DFT results

gas-phase dissociative ionization e⁻ + InMe(NMe2) → InMe + NMe2⁺ (rearranged) + 2 e⁻ by ωB97M-V//ωB97X-D3(BJ) (remark: not checked against measurements) → thermodynamic threshold energy at 0 K 6.78 eV
rutile SnO2 in P42/mnm, Tc on Sn's site, net spin 2 μB at charge +1 and 3 μB at charge 0 by DD-r²SCAN (remark: such barriers missed their lab check, and real ones can be far lower) → classical electron capture barrier at charge +1 from the configuration coordinate diagram 0.41 eV, Marcus-theory energy barrier to electron capture, initial charge +1 0.47 eV, Marcus-theory energy barrier to hole capture, initial charge 0 0.21 eV
intermetallic NbAl3 in I4/mmm, K substituting for Al (K_Al), most favorable crystallographically distinct site by r²SCAN → Bader charge on K 0.42 e, magnetic moment on the K atom 0 μ_B, relaxation volume ΔV_rel 15.9 Å^3, minimum K-Nb distance 2.87 Å, minimum K-Al distance 2.95 Å
a-InGaZnO4 terminated by OH at an areal density of 6.9 nm⁻², band of the O-H stretch of weakly hydrogen-bonded OH bonded to In and Zn (one mode per cell) at the reacting site after the step O-H* + O-SiH2(NHtBu)* → (O)2SiH2* + tBuNH2 (earlier: SiH2(NHtBu)2 binds at O-H and loses NHtBu as tBuNH2), simulation cell of 1.2 nm² by r²SCAN+rVV10 (remark: not checked against measurements; one small patch, and a learned potential made the glass; the product may have lower forms) → infrared intensity per cell for polarization perpendicular to the surface 6.8 km/mol
bare, distorted (100) surface of cubic TaN, C atom (bonded to 3 H and N; C-N 1.44 Å; one of 7 alike) of intact adsorbed Sn(NMe2)4, surface coverage 0.65 nm⁻² by PBEsol ΔSCF on r²SCAN+rVV10 geometries (remark: not checked against measurements; the thin slab distorts; the surface is metastable, as it has a lower form; the slab is probably too thin, so it may be 0.4 eV off; at best metastable, as a reacted form is lower) → vacuum-referenced C 1s binding-energy shift (using the adsorbate-free surface work function) relative to C bonded to 3 H and N in gaseous Sn(NMe2)4 -1.29 eV
amorphous phase of In-Ga-Zn-O with 10:1:1 cation stoichiometry, O atom (bonded to 2 In and 1 Zn at 1.90 to 2.12 Å), defect-free, melt-quenched sample 7 by LAK on r²SCAN geometries (remark: such values missed their lab check; a learned potential made the glass) → ¹⁷O quadrupole coupling constant (C_Q) 3.73 MHz
Hf_Zn point defect close to the interface of amorphous HfO2 on amorphous InGaZn4O7, 0.2 Å deep into the amorphous HfO2 from interface 1, 4-fold coordinated by O, Fermi level at a-InGaZn4O7 VBM, hcp Hf and hcp Zn as references by HISS (remark: one site in one model; a hybrid's energy for a metal is a doubtful reference; not checked against measurements) → formation energy of the defect with charge q = +2 -11.46 eV
wurtzite AlN in P63mc, complex formed by Y substituting for Al and interstitial N (Y_Al–N_i), charge +3, C1 symmetry, atom: the defect's N, with 2 N, 1 Al and 1 Y as neighbours by r²SCAN (remark: the structure may be metastable in r2SCAN) → largest eigenvalue of the on-site force-constant matrix (all other atoms held fixed) 71.0 eV/Å², on-site force constant along the intermediate principal axis (all other atoms fixed) 31.4 eV/Å², minimum principal value of the onsite force-constant tensor Φ_ii (all other atoms clamped) 15.8 eV/Å²
Mg3CdTe4 in P-43m, Si on Te's site, an ordered alloy by r²SCAN+rVV10 with HSE06 band edges (remark: spin-orbit coupling matters here, and is left out; the host's gap may be too narrow) → (2+/0) level relative to the valence band maximum 0.76 eV, (2+/0) level's depth below the conduction band minimum 1.99 eV, (0/1-) level relative to the valence band maximum 1.40 eV, (0/1-) level's depth below the conduction band minimum 1.35 eV, (1-/2-) level relative to the valence band maximum 2.23 eV, (1-/2-) level's depth below the conduction band minimum 0.52 eV
F/Ag(111) with 20.8 F atoms nm⁻² adsorbed on the originally clean surface, reaction HF(g) → F(surface) + 1/2 H2(g), cell area 0.86 nm² by RPBE//r²SCAN+rVV10 (remark: r2SCAN+rVV10 missed its lab check; a rebuilt layer, which a real surface needn't reach) → ΔE_r averaged over coverage from 0 to this value 0.81 eV
zinc-blende GaAs, complex formed by an As-on-Ga antisite and interstitial H (As_Ga–H_i), charge 0, spin 1/2, about C3v symmetry, nucleus: Ga with 4 As at 2.44 to 2.46 Å and 1 H at 2.62 Å, 2.46 Å from the atom with the most spin, mean of 3 alike by HSE (remark: this charge is never the stable one) → Voronoi spin population of the atom 0.003 electrons, PAW-sphere s spin population of the atom -0.002 electrons, atomic p spin population ρ_p (PAW sphere) -0.003 electrons, atomic d spin population ρ_d (PAW sphere) 0.004 electrons
amorphous phase of In-Ga-Zn-O with 3:2:1 cation stoichiometry, Ga atom (neighbours O at 1.85, 1.87, 1.88 and 2.24 Å; H at 1.71 Å; nearest metal In at 3.02 Å; 1.71 Å from the defect) at an O vacancy holding two H (charge 0; as two H on metals; the missing O was bonded to 1 In and 2 Ga; nearest metals Ga at 2.1 Å, In at 2.1 Å, Ga at 2.4 Å, Ga at 3.2 Å and In at 3.7 Å) by HSE06 on r²SCAN geometries (remark: such values missed their lab check; a learned potential made the glass) → ⁷¹Ga quadrupole coupling constant (C_Q) -5.6 MHz, η_Q 0.67